DFT results

We ran r²SCAN+rVV10 on rearranged bare-surface C54-TiSi$_2$(001) with 15.3 N atoms per nm² adsorbed (1.57 nm² cell) (remark: a rebuilt layer, which a real surface needn't reach) and found that its mean net atomic charge (Bader) before modification, surface Ti that gains 1 added N neighbors is 1.27 e, its mean Bader charge of surface Ti bonded to 1 added N, after modification is 1.39 e, its mean bond length before surface modification of the Ti–Si and Ti–Ti backbonds that stay unbroken (surface Ti that binds 1 of the added N atoms) is 2.702 Å and its mean interatomic distance along the retained back-bonds between surface Ti bound to 1 newly introduced N and its Si and Ti neighbours, following modification is 2.734 Å. We ran r²SCAN+rVV10 on germanium (100)-(2×1) whose dimers each hold one OH and one hydrogen, all OH on the same side of the row, after 3.1 OH per nm² are replaced by chlorine (1.28 nm² cell) and found that its mean net atomic charge (Bader) before modification, surface Ge that gains 1 added Cl neighbors is 0.48 e, its mean Bader charge of surface Ge bonded to 1 added Cl, after modification is 0.48 e, its mean interatomic distance, prior to modification, along the Ge–Ge back bonds that stay intact, for surface Ge binding 1 added Cl is 2.468 Å and its avg. Ge-Ge back bond length, modified surface, intact bonds, surface Ge with 1 added Cl is 2.468 Å. When an initially adsorbate-free β-Ga$_2$O$_3$(010) surface in a rearranged configuration, at an adsorbed HCl loading of 15.3/nm² (1.37 nm² cell) is calculated with r²SCAN+rVV10 (remark: a rebuilt layer, which a real surface needn't reach), the ⟨q$_{Bader}$⟩ before modification, lifted surface O bonded to 3 added H is -1.21 e. When the β-Si$_3$N$_4$(10-10) surface bearing 4.5 NH$_2$ and 4.5 NH per nm², with 0.8 HF per nm² adsorbed (1.32 nm² cell) is calculated with r²SCAN+rVV10, the mean net atomic charge (Bader) before modification, surface Si that gains 1 added F neighbors is 3.21 e, the mean Bader charge of surface Si bonded to 1 added F, after modification is 3.25 e, the average initial length of the Si–N back bonds left unbroken by the modification, for surface Si atoms that bond to 1 added F is 1.733 Å and the mean Si–N back-bond length after modification, intact back bonds of surface Si bonded to 1 added F is 1.707 Å. When initially bare Si(111), with adatoms and rest atoms (2×2), after adsorbing 11.7 F per nm² (1.53 nm² cell) is calculated with r²SCAN+rVV10 (remark: a rebuilt layer, which a real surface needn't reach), the mean net atomic charge (Bader) before modification, surface Si that gains 1 added F neighbors is 0.03 e, the mean Bader charge of surface Si bonded to 1 added F, after modification is 0.88 e, the mean interatomic distance, prior to modification, along the Si–Si back bonds that stay intact, for surface Si binding 1 added F is 2.383 Å and the avg. Si-Si back bond length, modified surface, intact bonds, surface Si with 1 added F is 2.347 Å. When initially bare NiSi(010), in the setting Pnma, whose b is the shortest axis, after adsorbing 14.2 N per nm² (1.13 nm² cell) is calculated with r²SCAN+rVV10 (remark: a rebuilt layer, which a real surface needn't reach; the starting surface has a lower form), the mean net atomic charge (Bader) before modification, surface Ni that gains 1 added N neighbors is -0.39 e, the mean Bader charge of surface Ni bonded to 1 added N, after modification is -0.31 e, the average initial length of the Ni–Si back bonds left unbroken by the modification, for surface Ni atoms that bond to 1 added N is 2.362 Å and the mean Ni–Si back-bond length after modification, intact back bonds of surface Ni bonded to 1 added N is 2.349 Å. We ran r²SCAN+rVV10 on GaN(0001) (0.75 ML NH$_2$ and 0.25 ML NH$_3$ filling the Ga top sites) + 1.9 HF adsorbed per nm² (1.05 nm² cell) (remark: the polar slab has an unscreened field) and found that its ⟨q$_{Bader}$⟩ before modification, lifted surface N bonded to 1 added H is -1.30 e and its mean net Bader charge after modification, lifted surface N atoms bonded to 1 added H atoms is -1.11 e. We ran r²SCAN+rVV10 on pristine 4H-SiC(11-20) slab after HCl adsorption at 11.2 per nm² (1.07 nm² cell) (remark: a rebuilt layer, which a real surface needn't reach) and found that its ⟨q$_{Bader}$⟩ before modification, lifted surface C bonded to 2 added H is -2.74 e, its mean net Bader charge after modification, lifted surface C atoms bonded to 2 added H atoms is -1.49 e, its average pre-modification C–Si bond distance over the unbroken backbonds of lifted surface C coordinated to 2 added H is 1.761 Å and its mean intact C–Si back-bond length after modification for a raised surface C atom bound to 2 added H is 1.863 Å.